DFT results

Calculations on the aqueous conversion of [In(C4H4O6)(OH)(H2O)2] (distorted octahedral, singlet, ligand bound by 1 alcohol OH and 2 carboxyl O, protonated at alcohol O and coordinated alcohol O) to [In(C4H4O6)(OH)(H2O)4] (octahedral, singlet, ligand bound by 1 carboxyl O, protonated at alcohol O ×2) (balanced by liquid water; ligand, in any protonation state: L-tartrate) with LC-ωPBE-D3(BJ)/SMD//B3LYP-D4 with no outer waters (remark: not checked against measurements) yield a standard Gibbs free energy change at 25 °C of 14.4 kJ/mol.

With BEEF-vdW on rev-vdW-DF2 geometries, we obtain for an ordered monolayer of the phosphonic acid C10H6F17O3P (R-PO(OH)2 → RPO3H* + H*, R = 1H,1H,2H,2H-perfluorodecyl, H* on a surface anion) on bare (0001)-oriented α-Al2O3 substrate (remark: this kind of calculation missed its lab check; at one density or more, protons moved, so the layer isn't quite the equation's product; at one density or more, includes a rearrangement of the surface) a grafting density giving the lowest per-molecule energy (of 2.04, 2.56 and 3.41) of 2.04 molecules/nm².

Calculations on the gas-phase reaction HN(CH3)2 + Si(OH)(OSiH3)3 → H2O + Si(OSiH3)3(N(CH3)2) (second reactant: a molecular model of a lone silanol; surface modeled: silica) with transition-state theory with Eckart tunneling on ωB97M-V//ωB97X-D3(BJ) (remark: not checked against measurements) yield a base-10 logarithm of the high-pressure-limit probability of reaction per collision at 100 °C of -21.0, a base-10 logarithm of the high-pressure-limit probability of reaction per collision at 200 °C of -18.2, a base-10 logarithm of the high-pressure-limit probability of reaction per collision at 300 °C of -16.3 and a base-10 logarithm of the high-pressure-limit probability of reaction per collision at 400 °C of -15.0.

Calculations on the gas-phase dissociation CF2ClI⁺ → CF2I⁺ + Cl with ωB97M-V//ωB97X-D3(BJ) (remark: not checked against measurements) yield a fragmentation energy at 0 K of 1.42 eV.

With r2SCAN-D4//ωB97X-D3(BJ), we obtain for the gas-phase dissociative ionization e⁻ + Pd(OH) → Pd⁺ + OH + 2 e⁻ (remark: not checked against measurements) a reaction threshold energy from thermochemistry at 0 K of 10.93 eV.

Calculations on a Zn atom (bonded to 4 O; 3.00 Å from the defect) at an O vacancy holding two H (charge +2; as one H on metal and a hydroxyl; the missing O was bonded to 4 In; nearest metals In at 1.9 Å, In at 2.2 Å, In at 2.3 Å, In at 2.3 Å and Zn at 3.5 Å) in amorphous In-Zn mixed oxide with a molar In-to-Zn ratio of 1:1 with r2SCAN (remark: not checked against measurements; a learned potential made the glass; without the cell's charged background, about 0.2 eV higher per unit of positive charge; with the core hole its sign may differ) yield an initial-state Zn 1s binding energy relative to the average for zinc in the defect-free film of 0.17 eV and a Zn 1s binding energy shift without final-state effects, relative to the same atom in the absence of the defect of 0.01 eV.

Calculations on the second intermediate in the aqueous cleavage of the Si-N bond of Si(NH2)2F-NHSiH3 (a cluster model of silicon nitride) by OH⁻ (2 further explicit waters, etchant at 1 mol/L, associative path; at this point: adduct) with ωB97M-V/SMD//B3LYP-D4 yield a Si–N(leaving group) Wiberg bond index of 0.30, an IAO atomic charge at the Si centre of 1.81 e, an IAO charge on the leaving N of -0.95 e and a bond order (Wiberg) of the new Si–O linkage of 0.76.

With optB88-vdW//rev-vdW-DF2, we obtain for the elementary step BF2* → BF* + F* on B-covered Mo(321) with 23.4 preadsorbed B atoms per nm² (slab cell with a surface area of 1.11 nm²) (remark: the same calculation in rev-vdW-DF2 missed its lab check on clean surfaces' barriers; the surface itself rearranges; the layer rearranges into a lower form than its reference; the layer has a lower arrangement that the search missed; the barrier may be too high, as the path starts above the reactants' lowest state) a reverse barrier referenced to the products adsorbed separately of 1.11 eV.

Calculations on the band of the Mo-Cl stretch of Cl bonded to Mo (mixed with the skeletal bend at Mo bonded to C, Cl and two O; one mode per cell) at the reacting site after the step C-H* + MoO2Cl2 → C-MoO2Cl* + HCl on diamond C(111):H surface (one H per top-layer C) (0.9 nm² per periodic cell) with PBEsol (remark: the product may have lower forms) yield a mean internuclear distance r of the bonds taking part in the stretch of 2.274 Å.

With LAK ΔSCF on r2SCAN geometries, we obtain for an O atom (neighbours Zn at 1.90 Å (which has 4 O), In at 2.11 Å (4 O), In at 2.17 Å (6 O), In at 2.29 Å (5 O); 2.57 Å from the defect) at an O vacancy holding two H (charge 0; as two H on metals; the missing O was bonded to 2 In and 1 Ga; nearest metals Ga at 1.8 Å, In at 2.1 Å, In at 2.4 Å, Ga at 3.4 Å and Zn at 3.5 Å) in amorphous multicomponent oxide with In, Ga and Zn cations in a mole ratio of 3:1:2 (remark: not checked against measurements; a learned potential made the glass) an oxygen 1s core-level binding energy minus its mean value in the film without defects of -0.23 eV.

With r2SCAN with spin–orbit coupling + Boltzmann transport with a constant relaxation time, we obtain for RuSb in Pnma (r2SCAN structure, axes b < a < c) (remark: the same calculation in r2SCAN missed its lab check on Hall coefficients for a constant mean free path; a component's sign depends on the scattering that is assumed) an ordinary RH at 295 K (H ∥ a, low-field limit, negative if electron-like) of 2.18 ×10⁻¹⁰ m³/C, a low-field Hall coefficient R0 for H ∥ b at T = 295 K of -2.88 ×10⁻¹⁰ m³/C, an ordinary part of the weak-field Hall coefficient at 295 K for H//c (RH < 0 if electron-like) of 1.07 ×10⁻¹⁰ m³/C and an ordinary Hall coefficient R0 in the weak-field limit at 295 K, averaged over directions (negative for electron-like carriers) of 0.123 ×10⁻¹⁰ m³/C.

Calculations on the etch step (*O)3Si(OH) + HCOOH(g) → (*O)2Si(OCHO)(OH) + *OH (HCOOH breaking the Si-O back bond) on a-SiO2 (4.1 OH/nm²) (scission of the 1.62 Å bond at the Si with starting Si-O bonds of 1.59, 1.62, 1.64 and 1.65 Å, in-plane cell area 1.45 nm²) with r2SCAN+rVV10 (remark: one patch of a glass that a learned potential made; one site of one small amorphous model; the saddle may be that of another motion; the surface is metastable, as it has a lower form; charges from the smooth valence density) yield a Bader charge of the reacting Si atom at the transition state of 3.23 e and a Bader charge of the reacting H atom at the transition state of 0.67 e.

With unimolecular rate theory on CCSD(T)//PBE0-D3(BJ), we obtain for gaseous C6H6 (10 Pa in N2 carrier gas at 100 Pa) (remark: the same calculation in ωB97M-V missed its lab check on main-group rates; faster routes may be missing) a log10 of the upper limit to the total single-step unimolecular decomposition rate in s⁻¹ at 100 °C of -48.2, a log10 of the upper limit to the total single-step unimolecular decomposition rate in s⁻¹ at 200 °C of -34.3, a log10 of the upper limit to the total single-step unimolecular decomposition rate in s⁻¹ at 300 °C of -25.2 and a log10 of the upper limit to the total single-step unimolecular decomposition rate in s⁻¹ at 400 °C of -18.8.

With r2SCAN+rVV10, we obtain for calcium and hafnium co-doped GaN, hexagonal BN-like polymorph with planarity enforced, 16.7% and 16.7% of cation sites respectively (0 GPa, Ga32Ca8Hf8N48 quasirandom supercell, single configuration) (remark: not checked against measurements) a ΔE vs. wurtzite (B4) of 238.1 meV per formula unit.

Calculations on the gas-phase silylation VOCl3 + SiH4 → VO(SiH3)Cl2 + HCl with PW6B95-D3(BJ)//ωB97X-D3(BJ) (remark: not checked against measurements) yield a singlet TS enthalpy relative to isolated reactants (T = 298 K) of 150.2 kJ/mol.

Calculations on the reaction Si-C + NH3 → Si-NH2 + H-C of one molecule with one Si-C bond in hydrogenated amorphous SiCN with 39 atomic percent hydrogen (simulated as Si36N22C28H54) (avg. over 3 typical bond sites) with PBE0-D3(BJ) on r2SCAN+rVV10 geometries (remark: the same calculation in r2SCAN+rVV10 missed its lab check on reaction energies; the glass is a bond-switching model) yield an E(product) − E(empty glass) − E(free molecule) of 1.46 eV.

Calculations on an O atom (bonded to 2 In, 1 Ga and 1 Zn at 1.85 to 2.37 Å) in amorphous InGaZnO4 of low density (5.24 g/cm³) (defect-free, quenched sample 7) with HSE06 on r2SCAN geometries (remark: such values missed their lab check; a learned potential made the glass) yield a ¹⁷O quadrupole coupling constant (C_Q) of 3.06 MHz.

With scalar-relativistic r2SCAN, we obtain for a single gas-phase pair of neutral Co and Sn atoms (lowest state found, referenced to the free atoms) (remark: not checked against measurements; r2SCAN's free Co atom has a configuration that isn't the lowest in CCSD(T)) an interaction energy at a separation of 1.6 Å of 8.961 eV, an interaction energy at a separation of 1.8 Å of 1.766 eV, an interaction energy at a separation of 2 Å of -1.172 eV and an interaction energy at a separation of 2.2 Å of -2.234 eV.

Calculations on a Hf atom (in C6H18HfN3; bonded to 3 N, and to 2 O of the surface) of the adsorbed product of the step O-H* + Hf(NMe2)4 → O-Hf(NMe2)3* + HNMe2 on hydroxylated m-ZrO2(-111) at a bridging OH coverage of 4.5 nm⁻² (surface coverage 0.75 nm⁻²) with r2SCAN ΔSCF on r2SCAN+rVV10 geometries (remark: not checked against measurements; the product may have lower forms; less sure for a transition metal in a compound) yield a change in hafnium 4f7/2 binding energy from Hf bound to 4 N in tetrakis(dimethylamino)hafnium gas of -0.10 eV, an initial-state part of the Hf 4f7/2 shift (relative to Hf bonded to 4 N in gaseous Hf(NMe2)4) of 0.81 eV and a final-state (screening) part of the Hf 4f7/2 shift (relative to Hf bonded to 4 N in gaseous Hf(NMe2)4) of -0.91 eV.

Calculations on one Ne atom in sp²-bonded amorphous phase of BN (lowest-energy site in one cell, centered 2.9 Å from the nearest atom of the pristine glass, shortest contact Ne–B 2.93 Å) with r2SCAN on r2SCAN+rVV10 geometries (remark: not checked against measurements; the glass is a bond-switching model; bonds of the glass change; counted from a lower form of the glass) yield a solution energy (relative to the free gas, negative if bound) of -0.05 eV.

With scalar-relativistic CCSD(T), we obtain for a single gas-phase pair of neutral Hg and Bi atoms (lowest unrestricted SCF solution located) (remark: unlike r2SCAN's) a net number of unpaired electrons at 2.4 Å of 1.

Calculations on a single gas-phase pair of neutral Cr and Pb atoms (lowest unrestricted SCF solution located) with scalar-relativistic MP2 (remark: unlike r2SCAN's) yield a net number of unpaired electrons at 1.2 Å of 0.00, a net number of unpaired electrons at 1.3 Å of 0.00, a net number of unpaired electrons at 1.4 Å of 0.00, a net number of unpaired electrons at 2.2 Å of 8 and a net number of unpaired electrons at 2.4 Å of 8.

With r2SCAN-D4/SMD//B3LYP-D4, we obtain for the formation of Si(OH)(NH2)3 and H2O from SiH(NH2)3 and H2O2 in aqueous solution (1 molar in pure water, molecules treated as undissociated, explicit solvent omitted) (remark: checked against only a few measurements) a Gibbs free energy of reaction at 25 °C of -443.5 kJ/mol.

With LAK on r2SCAN geometries, we obtain for an O atom (bonded to 4 In; 2.61 Å from the defect) at an O vacancy holding two H (charge 0; as two H on metals; the missing O was bonded to 4 In; nearest metals In at 2.1 Å, In at 2.2 Å, In at 2.3 Å, In at 2.3 Å and In at 3.4 Å) in amorphous In-Ga-Zn oxide (In:Ga:Zn = 10:1:1) (remark: such values missed their lab check; a learned potential made the glass; the sign means little, as η is near 1) a ¹⁷O quadrupole coupling constant (C_Q) of -2.17 MHz.

With HISS, we obtain for Mo in an interstitial position in GaN (net magnetization 2 μB (q = +2), 1 μB (q = +1)) a mass-weighted structural difference ΔQ = (Σ mi ΔR_i²)^½ between charge states +2 and +1 of 5.35 amu^½ Å and a largest atomic displacement between the +2 and +1 charge states of 0.50 Å.

With harmonic transition-state theory on RPBE//rev-vdW-DF2, we obtain for the reaction Al(Cp)* → Al* + (Cp)* on Al-terminated Al3Ta(110) a log10(kf/s⁻¹) at 200 °C of 9.5, a log10(kf/s⁻¹) at 300 °C of 10.1, a log10(kf/s⁻¹) at 400 °C of 10.5, a log10 of the reverse rate constant in s⁻¹ at 300 °C, per site at unit coverages of 7.9 and a log10 of the probability of reaction per surface impingement from the gas at 300 °C of -1.6.

With ωB97M-V//r2SCAN+rVV10, we obtain for BF3 adsorbed on bare bixbyite Y2O3(111) (coverage 0.52 per nm², intact) (remark: not checked against measurements) an energy of adsorption, negative when adsorption is favorable of -2.97 eV.

With HSE06 ΔSCF on r2SCAN geometries, we obtain for a Zn atom (neighbours O at 1.89, 1.93 and 2.08 Å; H at 1.72 Å; nearest metal In at 2.93 Å; 1.72 Å from the defect) at an O vacancy holding two H (charge +2; as one H on metal and a hydroxyl; the missing O was bonded to 3 In and 1 Zn; nearest metals Zn at 1.8 Å, In at 2.1 Å, In at 2.4 Å, In at 2.4 Å and Ga at 3.8 Å) in amorphous multicomponent oxide with In, Ga and Zn cations in a mole ratio of 2:1:1 (remark: not checked against measurements; a learned potential made the glass; without the cell's charged background, about 0.2 eV higher per unit of positive charge) a zinc 2p core-level binding energy minus its mean value in the film without defects of 0.46 eV.

Calculations on an O atom (of a hydroxyl; neighbours Zn at 2.03 Å (which has 3 O), In at 2.18 Å (5 O), In at 2.36 Å (6 O); H at 1.002 Å; 1.0 Å from the defect) at interstitial H (charge -1; as a hydroxyl; nearest metals Zn at 2.4 Å, In at 2.6 Å, Zn at 2.6 Å, In at 2.7 Å and Zn at 2.9 Å) in amorphous multicomponent oxide with In, Ga and Zn cations in a mole ratio of 5:1:3 with HSE06 on r2SCAN geometries (remark: such values missed their lab check; a learned potential made the glass; it may ionize in a larger cell; metals trap two of the electrons, and in HSE06 such forms are almost never as stable as charge +1; includes a lasting rearrangement of the glass) yield a ¹⁷O quadrupole coupling constant (C_Q) of -3.98 MHz and a quadrupole asymmetry parameter η of 0.58.

With RPBE//rev-vdW-DF2, we obtain for an adlayer of AlCl on Al/Ir-terminated IrAl(110) (1.02 nm² cell) (remark: not checked against measurements) a mean adsorption energy per adsorbate at 7.8 per nm² (negative values mean binding) of -2.49 eV and a mean adsorption energy per adsorbate at 8.8 per nm² (negative values mean binding) of -2.30 eV.

Calculations on substitutional Mn in Si (charge +1, spin 1, about Td symmetry, nucleus: Si with 4 Si at 2.36 Å, 7.69 Å from the atom with the most spin, mean of 12 alike) with HSE06 (remark: may be spin-contaminated; the isotropic part lacks core polarization) yield a ²⁹Si isotropic hf coupling (Axx + Ayy + Azz)/3 of 1.23 MHz and a silicon-29 dipolar hyperfine coupling constant (A∥ − A_iso)/2 of 0.79 MHz.

With ωB97M-V/SMD//B3LYP-D4, we obtain for the second TS of Si-N bond scission by the OH⁻ ion in aqueous solution (Si(OH)3-NHSiH3 cluster model of silicon nitride) (3 further explicit waters, etchant at 1 mol/L, associative path; at this point: H transfer) a Si–N(leaving group) Wiberg bond index of 0.49, an IAO atomic charge at the Si centre of 1.83 e and an IAO charge on the leaving N of -1.05 e.